Calculated properties

At the HSE06 hybrid DFT level, the CuMnSbO6(100) surface (space group P42nm) (3 O termination above CuMnSb, pattern: 1 of 2 that end so, from the bulk band edges) shows an E_vac − E_VBM of 8.82 eV.
According to r²SCAN+rVV10, the Ba4WN4Cl2(100) surface (space group P21/m) (a half-occupied layer of Ba termination above N, from the bulk band edges) has an E_vac − E_VBM of 2.92 eV.